Simulation summary

Rb2KRuOF5 (I4mm)
functional: r2SCAN shifted to the HSE06 gap
onset of direct absorption at 1 per μm: 3.79 eV
calculated onset above band gap: 0.48 eV
onset of direct absorption at 10 per μm: 5.86 eV
direct absorption at 589 nm: 0.00 per μm
efficiency of an ideal solar cell 0.5 μm thick by direct absorption: 0.3 %

AgAuTe2 (C2/m)
functional: r2SCAN+rVV10
volume: 24.9 Å³/atom

monoclinic TlPb2PuBr8 (P2/m)
functional: r2SCAN+U
site moments (Pu): 4.81 μB

monoclinic NiCoTe4 (P2/m)
functional: r2SCAN+rVV10
quadrupole coupling size (Co): 22.7 MHz
highest NQR line (Co): 4.86 MHz

monoclinic Sc2HfTe4 (C2/m)
functional: hybrid DFT (HSE06)
calculated band gap: 0.00 eV

tetragonal Y4MgTe5 (I4/m)
functional: r2SCAN+rVV10
states at the Fermi level: 0.49 per eV per atom

monoclinic RbBeSbTe3 (P2_1/m)
functional: r2SCAN+rVV10
calculated band gap: 1.38 eV

Sr6Au2NS (P21/c)
functional: r2SCAN+rVV10
field gradient Vzz (N): -0.63 ×10²¹ V/m²
field gradient's asymmetry (N): 0.90
quadrupole coupling size (N): 0.310 MHz
highest NQR line (N): 0.302 MHz
field gradient Vzz (S): -0.70 ×10²¹ V/m²
field gradient's asymmetry (S): 0.34

ZrRh5Al4 (P4/mmm)
functional: DFT (r2SCAN)
field gradient Vzz (Zr): -8.36 ×10²¹ V/m²
field gradient's asymmetry (Zr): 0.00
quadrupole coupling size (Zr): 35.6 MHz
highest NQR line (Zr): 10.7 MHz

monoclinic Rb2Mn(SeO4)2·6H2O (P2_1/c)
functional: r2SCAN+U
electrons per atom (filled shells, Se 4p): 1.4
band centre from the valence band top (filled shells, Se 4p): -6.44 eV
electrons per atom (filled shells, O 2p): 5.0
band centre from the valence band top (filled shells, O 2p): -4.14 eV

tetragonal MgCrSe2 (P4/mmm)
functional: DFT (r2SCAN)
states at the Fermi level per eV per atom of its element (Cr 3d): 0.50
states at the Fermi level per eV per atom of its element (Se 4p): 0.10

U2SnN2 (I4/mmm)
functional: DFT (r2SCAN)
field gradient Vzz (Sn): -13.3 ×10²¹ V/m²
field gradient's asymmetry (Sn): 0.00
field gradient Vzz (N): 0.22 ×10²¹ V/m²
field gradient's asymmetry (N): 0.00
quadrupole coupling size (N): 0.111 MHz
highest NQR line (N): 0.083 MHz